Simulation summary

r2SCAN+rVV10 gives the ligand transfer F* + Zn(C2H5)2 → C2H5* + ZnF(C2H5), which hands C2H5 to a top Hf atom (originally bonded to 6 F) on HfF₄ (100) surface (1.52 nm² cell) a r(C-Hf) at the TS, bond formed of 2.30 angstrom, a r(Zn-F) at the TS, bond formed of 2.01 angstrom, an interatomic Zn-C distance in the activated complex (bond cleaved by the reaction) of 2.38 angstrom, an interatomic F-Hf distance in the activated complex (bond cleaved by the reaction) of 2.00 angstrom and a lower bound on the barrier's imaginary frequency along the reaction coordinate at the transition state of 25 cm-1.